formula	space group	case	functional	result
orthorhombic Ti6Co3Al7	Pmm2	-	r2SCAN	density of states within about 0.4 eV of the Fermi level 0.681 states/eV per atom; spin polarisation near the Fermi level -2.66 %; largest spin moment on one atom 1.636 μB
orthorhombic Ti2Nb3CN4	Immm	+2.4% equibiaxial strain in (010), other strain components zero	PBEsol	density of states within about 0.2 eV of the Fermi level 0.437 states/eV per atom; mean in-plane stress, positive in tension 15.80 GPa